First-principles data

Within r2SCAN, an In atom (bonded to 6 O; 3.76 Å from the defect) at an O vacancy holding one H (charge +1; as H on metal; the missing O was bonded to 3 Ga; nearest metals Ga at 1.9 Å, Ga at 2.3 Å, Ga at 2.3 Å, Zn at 2.5 Å and Ga at 3.4 Å) in amorphous In-Ga-Zn oxide (In:Ga:Zn = 1:2:1) (remark: such values missed their lab check, which had only other elements; a learned potential made the glass) is found to have a ¹¹⁵In NMR quadrupolar coupling parameter C_Q of 201 MHz and an EFG tensor asymmetry of 0.38.
Within LAK ΔSCF on r²SCAN geometries, an In atom (with a share of the trapped electrons; neighbours O at 2.15, 2.18, 2.19, 2.22 and 2.33 Å; nearest metal Ga at 3.06 Å; 2.11 Å from the defect) at an O vacancy (charge 0; the missing O was bonded to 2 In and 2 Zn; nearest metals Zn at 1.6 Å, Zn at 1.9 Å, In at 2.1 Å, In at 2.5 Å and Ga at 3.4 Å) in non-crystalline In–Ga–Zn oxide with [In]:[Ga]:[Zn] = 2:1:1 (remark: not checked against measurements; a learned potential made the glass) is found to have an In 3d XPS binding energy shift vs. the mean over In atoms in the defect-free film of -0.22 eV.
Within detailed balance with unit sticking on RPBE//rev-vdW-DF2, Ru(0001) with adsorbed CFCOH (remark: the same calculation in rev-vdW-DF2 missed its lab check on binding energies) is found to have a base-10 logarithm of the desorption rate constant in s⁻¹ at 200 °C of -18.9, a base-10 logarithm of the desorption rate constant in s⁻¹ at 300 °C of -12.5 and a base-10 logarithm of the desorption rate constant in s⁻¹ at 400 °C of -7.9.
Within r²SCAN+rVV10, Hf-substituted wurtzite Zn₀.₆₇Mg₀.₃₃O (cation-site fraction 4.17%) with compensating cation vacancies (cation-site fraction 4.17%) (zero stress, one Zn₂₈Mg₁₆Hf₂O₄₈ special quasirandom structure (SQS), single-domain) (remark: not checked against measurements) is found to have a piezoelectric coefficient e33 of 1.90 C m⁻², a piezoelectric coefficient e31 of -0.50 C m⁻², a piezoelectric coefficient e15 of -0.37 C m⁻² and a piezoelectric modulus e31,f of a laterally clamped film of -2.14 C m⁻².
P_O in rock-salt MgO (overall spin moment 0 μB when the defect charge is +5, 1 μB when it is +4) was studied in HISS (remark: it has rearranged away from the named sites; one charge is never the lowest (negative U); an unsure charge correction; this method missed its lab check), where its ε(+5/+4) − Ev equals 2.73 eV and its Ec − ε(+5/+4) equals 5.08 eV.
the gas-phase dissociative electron attachment e⁻ + InMe2(tBu) → InMe2 + tBu⁻ was studied in PBE0-D3(BJ)//ωB97X-D3(BJ) (remark: not checked against measurements), where its thermodynamic energy threshold E_thr at 0 K equals 2.26 eV.
A C atom (bonded to 3 H and N; one of 2 alike) of gaseous 1-dimethylamino-2-methyl-2-propanol (Hdmamp) (isolated molecule) was studied in RPBE ΔSCF on r²SCAN+rVV10 geometries, where its C 1s binding energy (referenced to the vacuum level, calibrated to one measured line) equals 291.30 eV and its XPS chemical shift of C 1s vs. C bonded to 4 H in CH₄(g) equals 0.46 eV.
gaseous Ru(cyclo[CH2CHCHCHCHCH])(CO)3 was studied in ωB97M-V//ωB97X-D3(BJ), where its 2S+1 (ground state) equals 2.
Within r²SCAN+rVV10, a C atom (in C2H5Zn; bonded to 3 H and C) of reacted ZnEt2 (split into C2H5Zn (on Mo) and C2H5 (on Mo)) on Mo(110) slab with a p(2×1) array of O adatoms in threefold-coordinated hollows (½ monolayer) (at a coverage of 0.89/nm²) (remark: other products may be lower) is found to have a shortest C–H bond length of 1.09 Å, a C-H bond length (max) of 1.10 Å, a length of the C–C bond of 1.53 Å and a height relative to the topmost heavy atom of the surface before adsorption of 3.3 Å.
Within HSE06, Ti_Zr in baddeleyite (ZrO₂) (charge +2, spin 1, about C1 symmetry, nucleus: Ti with 7 O at 1.89 to 2.17 Å, part of the defect, 2.11 Å from the atom with the most spin) (remark: transition-metal guests' couplings missed their lab check; a lower, rearranged state exists; much of the isotropic part may be the PAW potential's error; the orbital term is left out, and may be large) is found to have a ⁴⁷Ti isotropic hyperfine coupling constant of 3.26 MHz.
an O vacancy near the interface of HfO₂/SiO₂ on the Si(001) substrate (in amorphous HfO₂, 4.5 Å from the first SiO₂/HfO₂ interface (interface 2), site coordinated by 3 Hf) was studied in HSE06 (remark: one site in one model), where its net spin moment of the cell at charge +1 equals 1 Bohr magnetons, its R_min(Hf-Hf) across the vacancy (charge +1) equals 3.80 Å and its largest local magnetic moment by Hirshfeld analysis, on Hf, charge state +1 equals 0.46 Bohr magnetons.
Within r2SCAN, an O atom (bonded to 2 In, 1 Ga and 1 Zn; 3.23 Å from the defect) at an O vacancy holding one H (charge -1; as H on metal; the missing O was bonded to 1 In, 1 Ga and 2 Zn; nearest metals Ga at 1.5 Å, In at 1.9 Å, Zn at 2.2 Å, In at 3.0 Å and In at 3.6 Å) in non-crystalline In–Ga–Zn oxide with [In]:[Ga]:[Zn] = 2:1:2 (remark: such values missed their lab check; a learned potential made the glass; metals trap two of the electrons, and in HSE06 such forms are almost never as stable as charge +1) is found to have a ¹⁷O C_Q of 3.17 MHz and an EFG tensor asymmetry of 0.77.
An O atom (bonded to 1 In, 1 Ga and 2 Zn; 3.41 Å from the defect) at an O vacancy holding one H (charge +1; as H on metal; the missing O was bonded to 1 In, 1 Ga and 1 Zn; nearest metals Ga at 1.7 Å, Zn at 2.1 Å, In at 2.3 Å, Zn at 2.8 Å and Zn at 3.0 Å) in amorphous-phase InGaZnO₄ was studied in r2SCAN (remark: such values missed their lab check; a learned potential made the glass), where its ¹⁷O C_Q equals 2.72 MHz and its EFG tensor asymmetry equals 0.24.
Within PW6B95-D3(BJ)//ωB97X-D3(BJ), the gas-phase protolysis Mo(CH2CHCH2)Cp(CO)2 + N2H4 → Mo(CH2CHCH2)(NH2NH)(CO)2 + CpH (remark: the same calculation in ωB97M-V missed its lab check on activation energies; the saddle lies below the separated products) is found to have an enthalpy barrier at 298 K with respect to the free reactants on the singlet potential energy surface of 141.2 kJ/mol.
Within B2GP-PLYP-D3(BJ)//ωB97X-D3(BJ), the gas-phase dissociation InH2(NMe3) → InH2 + NMe3 (remark: not checked against measurements) is found to have a bond dissociation energy (BDE) at 0 K of 0.83 eV.
Within r2SCAN, interstitial Cl in HfSi2 (space group Cmcm) (remark: not checked against measurements; a host atom left its site as it relaxed) is found to have a formation energy relative to the most stable Cl site in the extreme Hf-rich limit, where a native defect has zero formation energy of 3.57 eV, a formation energy relative to the most stable Cl site in the extreme Si-rich limit, where a native defect has zero formation energy of 2.65 eV and a formation energy relative to the most stable Cl site, at the midpoint of the chemical potential range of 3.11 eV.
Pbca Hf₀.₅Zr₀.₅O₂ doped with 6.25% Sc on the cation sublattice, with 1.56% charge-compensating plus 1.56% uncompensated vacancies on the O sublattice (σ = 0, single SQS configuration, Hf₁₅Zr₁₅Sc₂O₆₂) was studied in r²SCAN+rVV10, where its average QTAIM atomic charge of Sc equals 2.08 e, its average QTAIM atomic charge of Hf equals 2.71 e, its average QTAIM atomic charge of Zr equals 2.62 e and its average QTAIM atomic charge of O equals -1.36 e.
An O atom (bonded to 1 Ga and 2 Zn; 3.01 Å from the defect) at an O vacancy holding one H (charge +1; as H on metal; the missing O was bonded to 2 Ga and 1 Zn; nearest metals Ga at 1.8 Å, Zn at 2.3 Å, Ga at 2.3 Å, Zn at 3.1 Å and Ga at 3.1 Å) in non-crystalline In–Ga–Zn oxide with [In]:[Ga]:[Zn] = 1:3:6 was studied in r2SCAN (remark: such values missed their lab check; a learned potential made the glass), where its ¹⁷O C_Q equals 5.00 MHz and its EFG tensor asymmetry equals 0.33.
Within HSE06, Na_Ga in wurtzite GaN (space group P6₃mc, no. 186) (charge -1, spin 1/2, about Cs symmetry, nucleus: Ga with 4 N at 1.93 to 1.95 Å, 1.95 Å from the atom with the most spin) (remark: the isotropic part lacks core polarization) is found to have a Fermi contact term for ⁶⁹Ga of -91.4 MHz and a ⁶⁹Ga anisotropic hyperfine parameter b (A∥ = a + 2b) of 2.49 MHz.
The etch step (*Ge)(*GeH)2GeF + HF(g) + NH3(g) → (*Ge)(*GeH)GeF2 + *GeH2 + NH3(g) (HF breaking the Ge-Ge chain bond, with NH3 as the proton's relay) on Ge(110):H (1 H per top Ge) (computational cell spanning 1.36 nm² in the surface plane) was studied in HSE06-D3(BJ)//r²SCAN+rVV10 (remark: not checked against measurements), where its pre-reaction coadsorption energy of the two molecules (negative values indicate binding) equals -0.93 eV, its reaction energy from separated reactants to separated products equals 0.59 eV, its ΔE_rxn from isolated reactants to adsorbed products (before desorption) equals 0.35 eV and its energy required to desorb the volatile reaction product equals 0.24 eV.
Within PBEsol ΔSCF on r²SCAN geometries, C on S's site in 2H-WS2 (space group P63/mmc) (2H polytype, at the measured lattice, charge -2, atom: S with 3 W at 2.42 to 2.43 Å and 1 C at 2.80 Å, 2.8 Å from the defect) (remark: such values missed their lab check, which had only other elements) is found to have a S 2p core-electron binding energy shift (ΔCEBE) relative to the pristine lattice of -1.19 eV.
Within transition-state theory on ωB97M-V, the gas-phase reaction Zr(NHMe)4 → ZrH(NHMe)3 + HN=CH2 (remark: not checked against measurements; the saddle lies below the separated products) is found to have a log10 of the first-order rate coefficient at the high-pressure limit, in s⁻¹, at 200 °C of -6.5, a log10 of the first-order rate coefficient at the high-pressure limit, in s⁻¹, at 300 °C of -3.1 and a log10 of the first-order rate coefficient at the high-pressure limit, in s⁻¹, at 400 °C of -0.8.
Ge–O bond cleavage in GeCl₃-OGeH₃ (a cluster model of GeO₂) by HF together with H₃O⁺ in aqueous solution (extra explicit H2O: 3, etchant: 1 mol/L, preassociated, mechanism: associative) was studied in r²SCAN-D4/SMD//B3LYP-D4 (remark: this method missed its lab check; in ωB97M-V/SMD it lies below a neighboring minimum, so is no barrier from that side), where its TS2 free energy referenced to the free reactants (H-transfer step, T = 25 °C) equals 33.9 kJ/mol.
the transition state of the gas-phase silylation Nb(N(CH3)2)5 + SiH4 → Nb(N(CH3)2)4(SiH3) + HN(CH3)2 (on the singlet potential energy surface) was studied in ωB97X-D3(BJ), where its bond-breaking Nb···N distance equals 2.21 Å, its Nb-N Mayer bond order (breaking bond) equals 0.39, its bond-breaking H···Si distance equals 1.80 Å, its H-Si Mayer bond order (breaking bond) equals 0.50, its forming Nb–Si bond length equals 3.05 Å and its Mayer's bond order for the nascent niobium-silicon bond equals 0.42.